Calculated properties

Crystal & System & Theory & Remark & Ga 1s binding energy shift in the initial-state approximation, relative to the Ga mean in the pristine film [eV] & Defect-induced initial-state shift in the Ga 1s binding energy of the same atom [eV] \\
\hline
InGaZnO4 in a low-density amorphous state at 5.53 g/cm³ & Ga atom (bonded to 4 O; 3.94 Å from the defect) at interstitial H (charge -1; as H on metal; nearest metals In at 1.7 Å, Zn at 2.7 Å, In at 2.7 Å, Zn at 3.9 Å and Ga at 3.9 Å) & r2SCAN & not checked against measurements; a learned potential made the glass; usually not the lowest form at this charge; includes a lasting rearrangement of the glass; without the cell's charged background, about 0.2 eV higher per unit of positive charge; with the core hole its sign may differ & 0.13 & -0.07 \\